Formula	Symmetry	Case	Functional	Remark	Result
Si(100)-(2×1), with one H on each dimer atom	-	reaction Si-H* + Si3H8 → Si-SiH3* + SiH3(SiH3), 1.18 nm² cell	HSE06-D3(BJ)//r²SCAN+rVV10	r2SCAN+rVV10 missed its lab check on barriers	activation barrier relative to the adsorbed state 2.26 eV; apparent barrier (transition state vs. separated reactants) 1.59 eV
monoclinic hafnium oxide	P2_1/c	interstitial vanadium diffusion, path: the lowest for long-range travel along one line, charge +2	GGA-PBEsol	a rival form or path lies close; the supercell may bias an open shell's anisotropy; not checked against measurements	dE_m/dε for in-plane biaxial strain, (001) plane (ε > 0 in tension) -150 meV/%; dE_m/dε (uniaxial stress ∥ [100], tensile ε > 0) -105 meV/%
α-cristobalite SiO2(101) at a single-silanol coverage of 4.9 groups/nm²	-	etch step (*O)3Si(CF3) + H2O(g) → (*O)2Si(CF3)(OH) + *OH (H2O breaking the Si-O back bond), 1.63 nm² cell	r²SCAN+rVV10	-	zero-point contribution to the activation barrier measured from the adsorbed reactant -0.11 eV; ZPE(TS) − ZPE(separated reactants) 0.00 eV; ZPE correction to the reactant adsorption energy 0.11 eV; zero-point vibrational energy (ZPVE) contribution to the reaction energy from isolated reactants to product 0.10 eV
monoclinic InGaZnO4 (IGZO)	P2/m	pair made of a zinc-site vacancy and hydrogen in an interstitial position, Ga and Zn ordered in rows, charge -1, atom: Ga with 5 O at 1.87 to 2.02 Å, 3.1 Å from the defect	r²SCAN ΔSCF	such values missed their lab check, which had only other elements	Ga 2p core-level binding energy shift from the defect-free crystal -0.62 eV; initial-state contribution to the Ga 2p core-level shift relative to the perfect crystal -0.63 eV; core-hole screening component of the gallium 2p XPS chemical shift vs. the defect-free crystal 0.01 eV
NO(ads) on PhEt/Ru(0001) (PhEt coverage 1.3 nm⁻²)	-	1.59 nm² cell, PhEt: ethylbenzene	RPBE//rev-vdW-DF2	the same calculation in rev-vdW-DF2 missed its lab check on clean surfaces	surface binding energy of the adsorbate, Eb (negative if bound) -2.04 eV
the gas-phase dissociation PtO2⁻ → PtO + O⁻	-	-	ωB97M-V//ωB97X-D3(BJ)	not checked against measurements; unsure, as CCSD(T) disagrees	D(0 K) 5.85 eV
an isolated pair of neutral Cl and Tl atoms	-	lowest electronic state found, relative to the separate atoms	scalar-relativistic r²SCAN	not checked against measurements; lacks spin-orbit coupling, which matters here	two-body interaction energy at 1 Å separation 157.1 eV; two-body interaction energy at 1.1 Å separation 102.5 eV; two-body interaction energy at 1.2 Å separation 67.55 eV; two-body interaction energy at 1.3 Å separation 44.35 eV; two-body interaction energy at 1.4 Å separation 28.58 eV; two-body interaction energy at 1.5 Å separation 17.76 eV
Mo(110) (clean surface)	-	reaction Mo(PhEt)2 → C16H19Mo* + H* (by C-H scission; Mo(PhEt)2 = bis(ethylbenzene)molybdenum) at a full inhibitor layer of butylphosphonic acid (bound by BuPO3H2 → PC4H10O3* + ½ H2; 5.9 per nm²), 1.54 nm² cell	optB88-vdW//r²SCAN+rVV10	not checked against measurements; from a constrained structure, not a true saddle; the inhibitors move aside, over an unknown barrier	apparent barrier (transition state vs. separated reactants) 10.71 eV; activation barrier relative to the adsorbed state 11.41 eV; increase in TS energy caused by the inhibitor, relative to the uninhibited surface, each at its best site 13.58 eV
CH3CN/NiSi(010) (Ni/Si-terminated, axis convention b < a < c)	-	-	rev-vdW-DF2	this method missed its lab check on binding energies	harmonic Gibbs free energy of adsorption at 10 Pa and 200 °C -0.47 eV; harmonic Gibbs free energy of adsorption at 10 Pa and 300 °C -0.22 eV; harmonic Gibbs free energy of adsorption at 10 Pa and 400 °C 0.03 eV